DFT results

| Formula | Space group | Case | Functional | Remark | Lowest optical phonon frequency at Γ (imaginary shown as negative) [cm-1] |
|---|---|---|---|---|---|
| monoclinic Y6Te2S | C2/m | - | PET-MAD-S 1.6 (machine-learned potential) | - | 35.56 |
| V8Ru3Pd | P4/mmm | - | PET-OMat-S (machine-learned potential) | - | 55.26 |
| tetragonal LiCoC4O4 | I-4m2 | - | PET-OMat-S (machine-learned potential) | - | 40.63 |
| Cs2NaP | P63/mmc | - | r2SCAN | - | 33.13 |
| rhombohedral Mg3Be4S3Te4 | R3m | - | PET-OMat-S (machine-learned potential) | - | 17.91 |
| CrMnIrNi | Pmmm | - | r2SCAN | not the ground state; doubtful | 23.90 |
| rhombohedral CdMg3S3Te | R3m | - | PET-OMat-S (machine-learned potential) | - | 60.75 |
| monoclinic Pd2AlGe | P21/c | - | PET-MAD-S 1.6 (machine-learned potential) | - | 49.84 |
| orthorhombic GdCoAl4 | Cmcm | - | PET-OMat-S (machine-learned potential) | - | 96.27 |
| C5H5Br5 | P21/c | at 2 GPa | r2SCAN+D3(BJ) | - | 34.25 |
| cubic Ta3Ni | Pm-3n | - | r2SCAN | - | 91.03 |
| rhombohedral CBrN | R3m | - | SevenNet-0+D3(BJ) (machine-learned potential) | - | 84.74 |
| trigonal In5AlP3Sb3 | P3m1 | - | MACE-MPA-0 (machine-learned potential) | - | 22.74 |
| monoclinic Zr4FeNiSb2 | Pm | - | MACE-MPA-0 (machine-learned potential) | - | 67.67 |
| trigonal CdMg5SSe5 | P3m1 | - | PET-MAD-S 1.6 (machine-learned potential) | - | 30.99 |
| tetragonal Ti2CrIr2NiIn2 | P-4m2 | - | LDA | - | 58.63 |
| cubic Au2ZnGa3 | Pn-3m | - | HSE06 | - | 53.70 |
| Ti5Cu4Al | P4/mmm | - | MACE-MPA-0 (machine-learned potential) | - | 63.06 |
| tetragonal NaMgAsO4 | I-4 | - | SevenNet-0 (machine-learned potential) | - | 138.1 |
| orthorhombic TiC | Cmmm | - | PET-OMat-S (machine-learned potential) | - | -97.56 |
| CaEu2Al6Ge6 | P-31m | - | PET-OMat-S (machine-learned potential) | - | 62.80 |
| tetragonal SrZnTi2N4 | P4mm | - | MACE-MPA-0+D3(BJ) (machine-learned potential) | - | -226.6 |
| cubic PbSiO4 | F-43m | - | SevenNet-l3i5 (machine-learned potential) | - | -154.7 |
| rhombohedral ZnGa2GeO6 | R3 | - | SevenNet-l3i5+D3(BJ) (machine-learned potential) | - | 122.1 |
| trigonal Mo2S2SeTe | P3m1 | -1% (0001) biaxial strain | rev-vdW-DF2 | - | 28.58 |
| orthorhombic MgIr2Al2 | Pmmn | - | PBEsol | - | 63.31 |
| trigonal Cd2Hg2SeTe3 | P3m1 | - | Stillinger-Weber (force field) | - | 29.60 |
| orthorhombic Ca4RhSn3 | Pmm2 | - | SevenNet-l3i5 (machine-learned potential) | - | 32.49 |
| tetragonal AgNaZnSiTe4 | I-4 | - | PBEsol | - | 30.94 |
| RuCu2Al3 | P-3m1 | - | PET-OMat-S (machine-learned potential) | - | 115.6 |
| tetragonal HfSiSe | P4/nmm | +1% (100) biaxial strain | r2SCAN | - | 90.48 |
| CsRbReO4 | I-4 | - | CHGNet 0.3.0+D3(BJ) (machine-learned potential) | - | -27.45 |